DFT results

compound  case  method  remark  interlayer binding energy [meV/Å^2]  interlayer gap Δz between the interfacial atomic planes [Å]  change in electrostatic potential from the vacuum below to the vacuum above [V]
PtS2 monolayer on a polar α-In2Se3 monolayer  (2×2)/(√3×√3)R30° supercell, polar layer strained to match, polarization pointing away from PtS2 on its octahedral side  optB86b-vdW  not checked against measurements  17.30  3.220  -1.183